Crystal, Symmetry, Case, Functional, Average outward movement of the atoms coordinating the defect site [angstrom], Maximum displacement of a host atom from its unrelaxed position [angstrom]
Ga₂Cd₃GeO₈, Cm, "neutral cadmium vacancy (V_Cd) (site 3 of 3), 28-atom cell", r²SCAN, 0.082, 0.270